{"compound": "3.0×10²¹ cm⁻³ Bi-doped SiC (polytype 4H, P63mc, C-site dopant fraction 6.25%)", "system": "r2SCAN cell dimensions of the dopant-free crystal, periodic neutral dopants, h site 4-fold coordinated by Si, local point group 3m, spin-orbit effects excluded", "method": "r²SCAN", "remark": "not checked against measurements; another form is close in energy, and other methods may prefer it; the valence band edge is ill-defined", "calculated mean energy of the third-lowest minority-spin impurity band in the gap (above the valence band edge) [eV]": 1.89, "calculated bottom of the third-lowest minority-spin impurity band in the gap (above the valence band edge) [eV]": 1.66, "calculated top of the third-lowest minority-spin impurity band in the gap (above the valence band edge) [eV]": 2.39, "filling of the third-lowest minority-spin impurity band in the gap [%]": 29, "share on Bi of the third-lowest minority-spin impurity band in the gap [%]": 33, "share on Bi's neighbors of the third-lowest minority-spin impurity band in the gap [%]": 23}
{"compound": "3.0×10²¹ cm⁻³ Sb-doped SiC (polytype 4H, P63mc, C-site dopant fraction 6.25%)", "system": "r2SCAN cell dimensions of the dopant-free crystal, periodic neutral dopants, h site 4-fold coordinated by Si, local point group 3m, spin-orbit effects excluded", "method": "HSE06 on r2SCAN geometries", "remark": "not checked against measurements; another form is close in energy, and other methods may prefer it; the valence band edge is ill-defined", "calculated mean energy of the third-lowest minority-spin impurity band in the gap (above the valence band edge) [eV]": 2.67, "calculated bottom of the third-lowest minority-spin impurity band in the gap (above the valence band edge) [eV]": 1.93, "calculated top of the third-lowest minority-spin impurity band in the gap (above the valence band edge) [eV]": 3.25, "filling of the third-lowest minority-spin impurity band in the gap [%]": 11, "share on Sb of the third-lowest minority-spin impurity band in the gap [%]": 18, "share on Sb's neighbors of the third-lowest minority-spin impurity band in the gap [%]": 30}